DFT results

β-CuB4O7, temp. 600 K by DFT-r2SCAN -> grain-interior phonon thermal conductivity parallel to a at 100 nm grain size 8.1 W m-1 K-1, grain-interior phonon thermal conductivity parallel to b at 100 nm grain size 7.4 W m-1 K-1, c-axis lattice thermal conductivity of a single 100 nm grain 12 W m-1 K-1
monoclinic MoSeCl3 [C2/c, no. 15], temp. 300 K by r²SCAN+U+rVV10 -> v_median of heat carriers along the axis of largest κ 2.2 km/s, median phonon lifetime (heat-carrying modes, κ_max direction) 9.8 ps
triclinic AgMg2WO6 [P1, no. 1] by r²SCAN and HSE06 -> vibrational frequency with the highest IR intensity 454 cm-1, intensity of the strongest infrared line 1385 km/mol, total intensity of the IR-active modes 10805 km/mol, wavenumber of the highest-lying longitudinal polar phonon 818 cm-1
skippenite (Bi2TeSe2) [R-3m, no. 166], temp. 300 K by r²SCAN+rVV10 -> v_median of heat carriers along the axis of largest κ 1.1 km/s, median phonon lifetime (heat-carrying modes, κ_max direction) 14 ps
shandite-type Pd3Tl2S2 by DFT-r2SCAN -> Pd c-axis RMS displacement at 298 K 0.117 Å, √⟨u_⊥c²⟩ of Pd at 298 K 0.109 Å, Tl c-axis RMS displacement at 298 K 0.125 Å, √⟨u_⊥c²⟩ of Tl at 298 K 0.124 Å, S c-axis RMS displacement at 298 K 0.093 Å, √⟨u_⊥c²⟩ of S at 298 K 0.117 Å
tetragonal CeMn(AsO4)2 [I-4m2, no. 119], temp. 300 K by r²SCAN+U -> lattice contribution to the thermal conductivity parallel to a 2.5 W m-1 K-1, κ_lat (b axis) 2.5 W m-1 K-1, phonon thermal conductivity parallel to c 2.6 W m-1 K-1
tetragonal CaCo2P2 [I4/mmm, no. 139] by DFT-PBEsol -> current-weighted electron mean free path at 300 K 8.1 nm, net majority-spin polarisation of the electric current -21 %
AgHg2InS4 [I-42m] by r²SCAN+rVV10 -> calculated band gap Eg 0.22 eV
orthorhombic CdBe2Se3 [Fdd2, no. 43], electrons by HSE06+SOC -> absolute Seebeck coefficient S(T = 900 K) at doping level N = 1e+18 cm⁻³ -538 μV/K, absolute Seebeck coefficient S(T = 900 K) at doping level N = 1e+19 cm⁻³ -346 μV/K, absolute Seebeck coefficient S(T = 900 K) at doping level N = 1e+20 cm⁻³ -182 μV/K, absolute Seebeck coefficient S(T = 900 K) at doping level N = 1e+21 cm⁻³ -75 μV/K
orthorhombic Ba2Y3Si2O8F5 [Pba2, no. 32], holes by r²SCAN+SOC (remark: The holes are so heavy that they may hop rather than move in bands, which the calculation assumes) -> absolute Seebeck coefficient S(T = 300 K) at doping level N = 1e+18 cm⁻³ 737 μV/K, absolute Seebeck coefficient S(T = 300 K) at doping level N = 1e+19 cm⁻³ 538 μV/K, absolute Seebeck coefficient S(T = 300 K) at doping level N = 1e+20 cm⁻³ 339 μV/K, absolute Seebeck coefficient S(T = 300 K) at doping level N = 1e+21 cm⁻³ 134 μV/K
NbSb3O8 [Pc] by DFT-r2SCAN -> Nb root mean square displacement (1D RMSD) at 298 K 0.064 Å, Sb root mean square displacement (1D RMSD) at 298 K 0.077 Å, O root mean square displacement (1D RMSD) at 298 K 0.087 Å
AgH3C5O3S [P-1] by DFT-r2SCAN -> vibrational frequency with the highest IR intensity 1194 cm-1, intensity of the strongest infrared line 686 km/mol, total intensity of the IR-active modes 3086 km/mol, wavenumber of the highest-lying longitudinal polar phonon 3240 cm-1
cubic Ba2ZnTeO6 [Fm-3m, no. 225] by DFT-r2SCAN -> formation energy -2.21 eV/atom
h-BN [P6_3/mmc, no. 194], electrons by HSE06+SOC -> absolute Seebeck coefficient S(T = 300 K) at doping level N = 1e+18 cm⁻³ -602 μV/K, absolute Seebeck coefficient S(T = 300 K) at doping level N = 1e+19 cm⁻³ -405 μV/K, absolute Seebeck coefficient S(T = 300 K) at doping level N = 1e+20 cm⁻³ -213 μV/K, absolute Seebeck coefficient S(T = 300 K) at doping level N = 1e+21 cm⁻³ -66 μV/K
rhombohedral CoAl3O6 [R3, no. 146] by r²SCAN+U -> upper limit of the phonon spectrum 844 cm-1, frequency of the uppermost LO branch as q → 0 844 cm-1, average phonon frequency 494 cm-1, Debye temperature θD from the average phonon frequency 949 K, largest gap in the vibrational density of states (VDOS) 0 cm-1, zero-point energy 92.0 meV/atom
monoclinic ScWN3 [P2_1/m, no. 11], temp. 600 K by DFT-r2SCAN -> 100 × F_cubic/F_harmonic at classical thermal displacements 18, four-phonon scattering as a percentage of all scattering of heat-carrying phonons 9, tunnelling contribution as a percentage of thermal conductivity 7